| Formula | Symmetry | Theory | B$_{0}$ [GPa] |
|---|---|---|---|
| BaHg$_{3}$Mg$_{2}$O$_{6}$ | C2/m | DFT (r2SCAN) | 80 |
| BaCsP | P4/nmm | DFT (LDA) | 18 |
| ordered Sr$_{0.8}$Ba$_{0.2}$S | I4/mmm | WC | 54 |
| As$_{2}$Co$_{5}$Y$_{2}$ | P4/mmm | PET-OMat-S (machine-learned potential) | 119 |
| P$_{4}$Ti | Cmmm | r2SCAN+D3(BJ) | 113 |
| Ni$_{3}$S$_{4}$Sn | P-43m | DFT (r2SCAN) | 54 |
| BiIn$_{2}$Te | R-3m | DFT (r2SCAN) | 47 |
| Ba$_{4}$O$_{10}$Sn$_{3}$ | I4/mmm | SevenNet-0 (machine-learned potential) | 113 |